First-principles data

With r2SCAN+rVV10, we obtain for one CO2 molecule in GeSe2 with an amorphous structure (at rest in the lowest-energy site of one cell, centered 3.15 Å from the nearest atom of the pristine glass, shortest contact C–Se 3.34 Å) (remark: a learned potential made the glass) a maximum guest harmonic frequency in the frozen-host approximation of 2390 cm-1, an ω_harm of the guest (2nd highest mode, fixed host) of 1350 cm-1, a 3rd highest harmonic vibrational wavenumber of the guest in the rigid glass of 620 cm-1, a rigid-host harmonic frequency ω of guest mode 4 (in descending order of frequency) of 610 cm-1, a rigid-host harmonic frequency ω of guest mode 5 (in descending order of frequency) of 110 cm-1 and a rigid-host harmonic frequency ω of guest mode 6 (in descending order of frequency) of 90 cm-1.